Computed values

SiH2Br2* on Mo(110) was studied in RPBE//rev-vdW-DF2 (remark: the same calculation in rev-vdW-DF2 missed its lab check on binding energies; some starts fell apart, so it may be short-lived), where its ΔG_ads (harmonic approximation, 200 °C, 10 Pa) equals -0.40 eV, its ΔG_ads (harmonic approximation, 300 °C, 10 Pa) equals -0.14 eV and its ΔG_ads (harmonic approximation, 400 °C, 10 Pa) equals 0.11 eV.
ZrO2:Sr (3.12 cat%) in the monoclinic P21/c phase with compensating V_O on 1.56% of sites (epitaxially strained to the (111) plane of the polar phase at +1% biaxial strain, in its own lowest-energy orientation, single Zr31SrO63 SQS) was studied in LDA (remark: not checked against measurements), where its min(a_pc, b_pc, c_pc) equals 4.914 angstrom, its intermediate axis length of the pseudocubic unit cell equals 5.060 angstrom and its max(a_pc, b_pc, c_pc) equals 5.283 angstrom.
A W atom (in C10H24N3W; bonded to 3 N, and to N of the surface) of the adsorbed product of the step N-H* + W(NtBu)2(NMe2)2 → N-W(NtBu)2(NMe2)* + HNMe2 on β-Si3N4(0001) with 6.0 NH2 and 6.0 NH per nm² (coverage 0.67 per nm²) was studied in r²SCAN on r²SCAN+rVV10 geometries (remark: the product may have lower forms), where its Q_Bader of W (ground state) equals 2.43 e, its QTAIM charge of W in the presence of the core hole, including the hole's charge equals 2.17 e and its screening electrons gained by the adsorbate with the core hole (Bader count, which overstates charge transfer) equals 0.31.
gaseous BMe3(OH2) (name: aquatrimethylboron) was studied in r²SCAN-D4//ωB97X-D3(BJ) (remark: not checked against measurements), where its vertical IE equals 9.66 eV and its adiabatic ionization energy (AIE) equals 8.40 eV.
YCoGe2 [No. 63] (at the r2SCAN equilibrium geometry, lattice constants ordered c < a < b) was studied in PBEsol, where its G/A (ballistic) across (111) equals 0.658 ×10¹⁵ S/m².
The etch step (*C)3Si(OH) + HCl(g) → (*C)2SiCl(OH) + *CH (HCl breaking the Si-C back bond) on 4H-SiC(0001), with one OH on each top Si atom (0.98 nm² cell) was studied in transition-state theory on rev-vdW-DF2//r²SCAN+rVV10 (remark: r2SCAN+rVV10 missed its lab check on barriers; on the hexagonally stacked one of this polytype's two terraces), where its log10 of the reaction rate per free site in s⁻¹ from the gas phase at 1 Torr and 25 °C equals -56.3, its log10 of the reaction rate per free site in s⁻¹ from the gas phase at 1 Torr and 250 °C equals -31.3, its log10 of the reaction rate per free site in s⁻¹ from the gas phase at 1 Torr and 600 °C equals -17.9, its log10 k (k in s⁻¹, reaction from the adsorbed state, 25 °C) equals -50.9, its log10 k (k in s⁻¹, reaction from the adsorbed state, 250 °C) equals -24.1 and its log10 k (k in s⁻¹, reaction from the adsorbed state, 600 °C) equals -9.9.
The reaction RuO4 → RuO3* + O* at a full inhibitor layer of HCOOH (bound by HCOOH → CHO2* + ½ H2; 7.6 per nm²) on bare Ru(0001) surface (1.57 nm² of surface per supercell) was studied in r²SCAN+rVV10 (remark: other bonds change too), where its TS Ru···O distance, shorter reacting contact equals 2.08 angstrom and its larger reactive Ru-O separation at the transition state equals 2.17 angstrom.
Within rev-vdW-DF2, the reaction cod* → cyclo[CH2CH2CHCHCH2CHCHCH]* + H* on Al-terminated θ-CuAl2(001) (cod: 1,5-cyclooctadiene) is found to have a C-H bond length in the transition state (breaking bond) of 1.57 angstrom, an absolute value of the transition-state imaginary frequency, frozen slab of 682 cm^-1, a net charge on the adsorbate at the saddle point (Bader partitioning) of -2.20 e and a ZPE correction to the forward barrier of -0.21 eV.
Within PBEsol, Sr-doped, O-deficient tetragonal HfO2 (P42/nmc) with Sr on 3.12% of cation sites and compensating vacancies on 1.56% of O sites (unstressed, disorder represented by a single Hf31SrO63 quasirandom cell) (remark: not checked against measurements; the tetragonal cell is distorted, and is tetragonal only on average) is found to have a calculated E_g (counting any defect levels) of 4.19 eV.
The reaction Mo(NtBu)2(NMe2)2 → Mo(NtBu)(NMe2)2* + NtBu* (Mo(NtBu)2(NMe2)2 = bis(tert-butylimido)bis(dimethylamido)molybdenum) on bare Cu(111) surface (10 Pa gas pressure, 1.48 nm² cell) was studied in transition-state theory on optB88-vdW//r²SCAN+rVV10 (remark: r2SCAN+rVV10 missed its lab check on sticking probabilities; the product can fall back, so it assumes a further step that takes 1 s; with estimated vibrations), where its log10(r_net / s⁻¹) per site at 150 °C, competing reactions neglected equals -1.8, its log10(r_net / s⁻¹) per site at 250 °C, competing reactions neglected equals -2.5, its log10(r_net / s⁻¹) per site at 350 °C, competing reactions neglected equals -4.0 and its log10(r_net / s⁻¹) per site at 450 °C, competing reactions neglected equals -5.7.
An O atom (bonded to 2 In and 2 Zn at 2.03 to 2.21 Å) in a-In-Zn-O (cation ratio In:Zn = 1:1) (quenched structure 1, no defects) was studied in r²SCAN with semicore states (remark: such values missed their lab check; a learned potential made the glass), where its C_Q (e²qQ/h) of ¹⁷O equals 2.25 MHz.
Within r²SCAN with a full core hole, an O atom (neighbours Ga at 1.91 Å (which has 5 O), In at 2.11 Å (5 O), In at 2.15 Å (6 O); 2.41 Å from the defect) at an O vacancy (charge 0; the missing O was bonded to 1 In and 3 Ga; nearest metals Ga at 1.8 Å, Ga at 2.3 Å, Ga at 2.3 Å, In at 2.4 Å and Ga at 3.6 Å) in a-InGaZnO4 (broadened by 1 eV, energy scale aligned to the experimental peak of ZnO) (remark: such values missed their lab check; a learned potential made the glass; it may ionize in a larger cell) is found to have an O K-edge XANES onset energy at σ = 0.25 Mb of 531.47 eV, a normalized first moment of the O K-edge XAS spectrum over 528–548 eV of 538.41 eV, a 1st peak energy in O K-XANES (of 5 peaks) of 533.2 eV, an absorption peak position E_peak at the O K edge (peak 2 of 5) of 535.9 eV, an O K-edge XANES peak position (peak 3 of 5) of 538.5 eV and an energy of the 4th of 5 peaks in the oxygen K-edge X-ray absorption spectrum of 540.8 eV.